α-cristobalite SiO2(101) with 4.9 single silanols per nm², reaction O-Mn(iPr-amd)* + H2O + H2O → O-Mn(OH)* + HiPr-amd + H2O (co-reactant's ligand exchange; following O-H* + Mn(iPr-amd)2 → O-Mn(iPr-amd)* + HiPr-amd; the grafted Mn is bonded to one O and one OH of the surface; iPr-amd = N,N'-diisopropylacetamidinato), 1.63 nm² cell / ωB97M-V//r2SCAN+rVV10 (remark: r2SCAN+rVV10 missed its lab check on barriers; a barrierless path may exist; a lower path may exist) / activation barrier (from the adsorbed state): 0.75 eV / transition-state energy (relative to the separated reactants): -0.62 eV / reverse barrier (from the adsorbed products): 0.77 eV / overall barrier (largest rise from any state to a later one, desorption included): 2.15 eV
F/Ge(100)-(2×1) with F-Ge-Ge-F dimers, etch step (*Ge)2GeF2 + HCl(g) → (*Ge)GeClF2 + *GeH (HCl breaking the Ge-Ge back bond; once the site has reacted with 1 F2), 1.28 nm² slab model / HSE06-D3(BJ)//r2SCAN+rVV10 (remark: r2SCAN+rVV10 missed its lab check on barriers) / activation barrier (from the adsorbed state): 1.75 eV / transition-state energy (relative to the separated reactants): 1.46 eV / reverse barrier: 1.51 eV / overall barrier (largest rise from any state to a later one): 1.75 eV